Calculated properties

| compound | symmetry | system | theory | remark | result |
|---|---|---|---|---|---|
| K2Si2O5 | Cc | B on Si's site, site 4a at 0.34 0.48 0.64 | r2SCAN with HSE06 band edges | - | unpaired electrons (charge +1) 0.00; unpaired electrons (charge 0) 1; unpaired electrons (charge -1) 0.00 |
| NdBa2SbO6 | R-3 | V_Ba | r2SCAN with HSE06 band edges | - | unpaired electrons (charge +1) 1; unpaired electrons (charge 0) 0.00; unpaired electrons (charge -1) 1; unpaired electrons (charge -2) 0.00 |
| ordered Cd0.5Zn0.5S | Pmc2_1 | vanadium at the Zn position | r2SCAN with HSE06 band edges | - | unpaired electrons (charge +2) 1; unpaired electrons (charge +1) 2; unpaired electrons (charge 0) 3 |
| BaAl(BO3)F2 | P-62c | O vacancy | r2SCAN with HSE06 band edges | further charges may be stable | unpaired electrons (charge +2) 0.00; unpaired electrons (charge 0) 0.00; unpaired electrons (charge -1) 1; unpaired electrons (charge -2) 0.00 |
| tin(IV) sulfite (Sn(SO3)2) | P2_1/c | Cl_O, 4e site (0.09, 0.08, 0.75) | r2SCAN with HSE06 band edges | - | unpaired electrons (charge +1) 0.00; unpaired electrons (charge 0) 1; unpaired electrons (charge -1) 0.00 |
| KCu2NbSe4 | Ama2 | Cu on Nb's site | r2SCAN+rVV10 with HSE06 band edges | - | unpaired electrons (charge -2) 2; unpaired electrons (charge -3) 1 |
| scandium aluminate perovskite | - | V_O, 8d: 0.19, 0.56, 0.69 | r2SCAN with HSE06 band edges | - | unpaired electrons (charge +2) 0.00; unpaired electrons (charge +1) 1; unpaired electrons (charge 0) 0.00; unpaired electrons (charge -1) 1 |
| lithia (Li2O) | Pnma | S_O | r2SCAN with HSE06 band edges | further charges may be stable | unpaired electrons (charge +2) 0.00; unpaired electrons (charge +1) 1; unpaired electrons (charge 0) 0.00; unpaired electrons (charge -1) 1; unpaired electrons (charge -2) 0.00 |